Computed values

When Sn₆CuAg₅ (P3̄m1) is calculated with vdW-DF-cx, the atomic volume is 22.5 Å³ per atom. When NbBa₂ScO₆ (P4/mmm) (+1.6% biaxial strain parallel to (001)) is calculated with r2SCAN meta-GGA, the energy relative to the unstrained structure is 7.060 meV/atom and the mean in-plane stress (negative in compression) is 5.155 GPa. When HfZrSi3 (Cc) (-1.2% biaxial strain in the (001) plane) is calculated with DFT (PBE), the atomic volume is 16.3 Å³ per atom. We ran DFT (PBEsol) on ordered InP₀.₇₅As₀.₂₅ (Cm) and found that its transverse wave speed c_T in a polycrystalline solid is 2.482 km/s and its Debye temperature from elastic constants is 278.2 K.